[HSE06 hybrid DFT] Ca2SnTe3 (space group Immm): compression modulus = 41 GPa
[optB88-vdW] PtCu4Ga (space group P-3m1) (remark: doubtful: it includes the strain energy of another functional's geometry): ΔE_f = -0.10 eV atom⁻¹
[HSE06 hybrid DFT] SrV4O10 (space group P-1), Ru incorporated on the vanadium sublattice (Ru_V) (site 3 of 4), substitution level 1/8: computed E_LUMO − E_HOMO = 2.318 eV, total magnetic moment per cell = 5 μB, maximum local spin moment = 0.977 μB
[r2SCAN+D3(BJ)-ATM] Nb7Mo(100) surface (space group I4/mmm), 9.2 Å slab: computed energy band gap = 0.00 eV